DFT results

formula	space group	case	theory	remark	surface energy per unit area [J m-2]
Zr2CdAl	P4/mmm	(221) surface	r2SCAN	-	1.73
Al$_5$CuO$_8$	F$\bar{4}$3m	(100) surface	r2SCAN+rVV10	-	1.21
V$_5$B$_6$	Cmmm	(010) surface	r2SCAN+rVV10	-	4.26
Ti$_3$Zr$_{12}$AuPb$_{16}$O$_{48}$	P1	(1$\bar{1}$0) surface	r2SCAN	may be polar	1.01
Sm3WO7	C2221	(011) surface	r2SCAN	may be polar	0.94
La2ZrO5	Pnma	(101) surface	r2SCAN+rVV10	-	1.07
Y3AlO	Pm-3m	(110) surface	r2SCAN+rVV10	-	1.45
Zn$_2$CdS$_3$	C222$_1$	(301) surface	r2SCAN	-	0.50